the gas-phase ion-pair dissociation e⁻ + WSF3 → WSF2⁺ + F⁻ + e⁻ was studied in B2GP-PLYP-D3(BJ)//ωB97X-D3(BJ) (remark: not checked against measurements; spin-contaminated), where its thermochemical threshold energy at 0 K equals 10.32 eV.
Within ωB97M-V//ωB97X-D3(BJ), fragmentation of a free CuS molecule into Cu⁺ + S⁻ by inelastic electron scattering (remark: not checked against measurements) is found to have a thermochemical threshold energy at 0 K of 8.53 eV.
the gas-phase dissociative electron attachment e⁻ + AlH3(NHMe2) → AlH2(NHMe2) + H⁻ was studied in B2GP-PLYP-D3(BJ)//ωB97X-D3(BJ) (remark: not checked against measurements), where its thermochemical threshold energy at 0 K equals 3.17 eV.
the gas-phase EI fragmentation SiH2BrI + e⁻ → [SiHBrI]⁺ + H + 2e⁻ was studied in ωB97M-V//ωB97X-D3(BJ) (remark: not checked against measurements), where its thermochemical threshold energy at 0 K equals 11.20 eV.
Within r2SCAN-D4//ωB97X-D3(BJ), the gas-phase dissociative electron attachment e⁻ + Ti(C5Me5)(OMe)2 → Ti(C5Me5)(OMe)⁻ + OCH3 (remark: not checked against measurements; a ground state's spin is unsure) is found to have a thermochemical threshold energy at 0 K of 4.31 eV.
the gas-phase dissociative ionization e⁻ + WHF5 → WHF4 + F⁺ + 2 e⁻ was studied in ωB97M-V//ωB97X-D3(BJ) (remark: not checked against measurements), where its thermochemical threshold energy at 0 K equals 21.65 eV.
Within ωB97M-V//ωB97X-D3(BJ), the gas-phase dissociative ionization e⁻ + SnMeI3 → SnMeI2 + I⁺ + 2 e⁻ (remark: not checked against measurements) is found to have a thermochemical threshold energy at 0 K of 12.79 eV.
Within B2GP-PLYP-D3(BJ)//ωB97X-D3(BJ), the gas-phase dissociative ionization e⁻ + SiCl2(SMe) → SiCl(SMe) + Cl⁺ + 2 e⁻ (remark: not checked against measurements) is found to have a thermochemical threshold energy at 0 K of 15.71 eV.
the gas-phase ion-pair formation e⁻ + BEtCl2 → BEtCl⁺ + Cl⁻ + e⁻ was studied in r2SCAN-D4//ωB97X-D3(BJ) (remark: not checked against measurements), where its thermochemical threshold energy at 0 K equals 8.21 eV.
dissociative electron attachment to gas-phase GeCl3I yielding GeCl2I⁻ + Cl was studied in PBE0-D3(BJ)//ωB97X-D3(BJ) (remark: not checked against measurements), where its thermochemical threshold energy at 0 K equals -0.12 eV.
Within ωB97M-V//ωB97X-D3(BJ), the gas-phase dissociative electron attachment e⁻ + MgH(tBu) → Mg(tBu) + H⁻ (remark: not checked against measurements) is found to have a thermochemical threshold energy at 0 K of 2.15 eV.
Within ωB97M-V//ωB97X-D3(BJ), the gas-phase ion-pair formation e⁻ + Zr(NH2)2(NMe2) → Zr(NH2)2⁺ + NMe2⁻ + e⁻ (remark: not checked against measurements) is found to have a thermochemical threshold energy at 0 K of 9.46 eV.
Within PBE0-D3(BJ)//ωB97X-D3(BJ), the gas-phase reaction e + In(SiH3) → SiH3⁺ + In + 2e (remark: not checked against measurements) is found to have a thermochemical threshold energy at 0 K of 10.25 eV.
the gas-phase dissociative ionization e⁻ + Nb(NtBu)Cl → Nb(NtBu)⁺ + Cl + 2 e⁻ was studied in PBE0-D3(BJ)//ωB97X-D3(BJ) (remark: not checked against measurements), where its thermochemical threshold energy at 0 K equals 11.12 eV.
the gas-phase EI fragmentation FeOF + e⁻ → [FeF]⁺ + O + 2e⁻ was studied in CCSD(T)//ωB97X-D3(BJ) (remark: not checked against measurements; some of this molecule's thresholds have a large triples correction; a ground state's spin is unsure), where its thermochemical threshold energy at 0 K equals 12.87 eV.
the gas-phase dissociative electron attachment e⁻ + TeMe2 → TeMe + CH3⁻ was studied in CCSD(T)//ωB97X-D3(BJ) (remark: not checked against measurements), where its thermochemical threshold energy at 0 K equals 2.14 eV.
the gas-phase dissociative ionization e⁻ + BiMe2 → BiMe + CH3⁺ + 2 e⁻ was studied in PBE0-D3(BJ)//ωB97X-D3(BJ) (remark: not checked against measurements), where its thermochemical threshold energy at 0 K equals 11.77 eV.
Within ωB97M-V//ωB97X-D3(BJ), dissociative electron attachment to gas-phase PH2(CF3) yielding PH(CF3)⁻ + H (remark: not checked against measurements) is found to have a thermochemical threshold energy at 0 K of 1.44 eV.
Within r2SCAN-D4//ωB97X-D3(BJ), the gas-phase dissociative ionization e⁻ + nBu → nPr⁺ (rearranged) + CH2 + 2 e⁻ (parent molecule: butyl radical) (remark: not checked against measurements) is found to have a thermochemical threshold energy at 0 K of 11.19 eV.
Within B2GP-PLYP-D3(BJ)//ωB97X-D3(BJ), the gas-phase dissociative ionization e⁻ + CF3CF2CH3 → CF3CF2CH2 + H⁺ + 2 e⁻ (parent molecule: 1,1,1,2,2-pentafluoropropane) (remark: this method's mean absolute error is over its lab check's limit) is found to have a thermochemical threshold energy at 0 K of 17.96 eV.
the gas-phase dissociative electron attachment e⁻ + SiMe2(SMe) → SiMe2⁻ + SMe was studied in B2GP-PLYP-D3(BJ)//ωB97X-D3(BJ) (remark: not checked against measurements), where its thermochemical threshold energy at 0 K equals 2.32 eV.
the gas-phase dissociative ionization e⁻ + GaCl(NMe2) → GaCl + NMe2⁺ + 2 e⁻ was studied in r2SCAN-D4//ωB97X-D3(BJ) (remark: not checked against measurements; a ground state's spin is unsure; the ion is taken intact, though it has a lower isomer), where its thermochemical threshold energy at 0 K equals 9.45 eV.
Within r2SCAN-D4//ωB97X-D3(BJ), the gas-phase dissociative ionization e⁻ + AgCl(PMe3) → Ag(PMe3)⁺ + Cl + 2 e⁻ (remark: not checked against measurements) is found to have a thermochemical threshold energy at 0 K of 9.80 eV.
Within r2SCAN-D4//ωB97X-D3(BJ), the gas-phase dissociative ionization e⁻ + Mo(PhEt)(CO)3 → Mo(PhEt)(CO)2 + CO⁺ + 2 e⁻ (PhEt: ethylbenzene) (remark: not checked against measurements) is found to have a thermochemical threshold energy at 0 K of 16.33 eV.
the loss of O⁻ from TiOBr on gas-phase electron attachment to leave neutral TiBr was studied in CCSD(T)//ωB97X-D3(BJ) (remark: not checked against measurements; some of this molecule's thresholds have a large triples correction), where its thermochemical threshold energy at 0 K equals 5.87 eV.
Within B2GP-PLYP-D3(BJ)//ωB97X-D3(BJ), the gas-phase ion-pair formation e⁻ + Si(nPr)Cl → Si(nPr)⁺ + Cl⁻ + e⁻ (remark: not checked against measurements) is found to have a thermochemical threshold energy at 0 K of 7.62 eV.
Within PBE0-D3(BJ)//ωB97X-D3(BJ), the gas-phase ion-pair formation e⁻ + RhMe(CO)4 → Rh(CO)4⁺ + CH3⁻ + e⁻ (remark: not checked against measurements) is found to have a thermochemical threshold energy at 0 K of 8.68 eV.
dissociative electron attachment to gas-phase BiCl2 yielding BiCl⁻ + Cl was studied in r2SCAN-D4//ωB97X-D3(BJ) (remark: not checked against measurements), where its thermochemical threshold energy at 0 K equals 1.21 eV.
the gas-phase EI fragmentation MoO2Br + e⁻ → [MoO2]⁺ + Br + 2e⁻ was studied in ωB97M-V//ωB97X-D3(BJ) (remark: not checked against measurements), where its thermochemical threshold energy at 0 K equals 12.46 eV.
the gas-phase dissociative ionization e⁻ + SiMe2Cl → SiMeCl⁺ + CH3 + 2 e⁻ was studied in B2GP-PLYP-D3(BJ)//ωB97X-D3(BJ) (remark: not checked against measurements), where its thermochemical threshold energy at 0 K equals 10.86 eV.
Within ωB97M-V//ωB97X-D3(BJ), the gas-phase ion-pair formation e⁻ + Mo(CO)5(CNMe) → Mo(CO)5⁺ + CNMe⁻ (as loosely held pieces) + e⁻ (CNMe: methyl isocyanide) (remark: not checked against measurements; far from the other functionals) is found to have a thermochemical threshold energy at 0 K of 9.85 eV.
the gas-phase ion-pair formation e⁻ + Ir(allyl) → Ir⁻ + allyl⁺ + e⁻ was studied in CCSD(T)//ωB97X-D3(BJ) (remark: not checked against measurements; some of this molecule's thresholds have a large triples correction; includes a large, rough spin-orbit shift), where its thermochemical threshold energy at 0 K equals 9.71 eV.